{"formula": "CH₃N adsorbed on Al/Cu-terminated θ-CuAl₂(101)", "xc": "rev-vdW-DF2", "net adsorbate charge (Bader partitioning of the electron density) [e]": -1.42, "change in work function due to adsorption of one adsorbate per 1.41 nm² [eV]": -0.19, "highest adsorbate normal-mode frequency (harmonic approximation) [cm^-1]": 2972}